1. NbCl5 adsorbed on a bare TiN(100) slab, molecularly adsorbed at 0.86 per nm²: r2SCAN+rVV10 shortest bond length between an Cl atom of the adsorbate and an Ti atom of the surface 2.44 Å, shortest bond length between an Nb atom of the adsorbate and an N atom of the surface 2.18 Å, largest Δr(Nb–Cl) upon adsorption 0.211 Å
2. SiCl4 adsorbed on a bare anatase TiO2(001) slab, molecularly adsorbed at 0.78 per nm²: r2SCAN+rVV10 (remark: the real surface's reconstruction is left out; at best metastable, as a reacted form is lower in r2SCAN+rVV10) shortest bond length between an Cl atom of the adsorbate and an Ti atom of the surface 2.42 Å, shortest bond length between an Si atom of the adsorbate and an O atom of the surface 1.63 Å, largest Δr(Si–Cl) upon adsorption 0.288 Å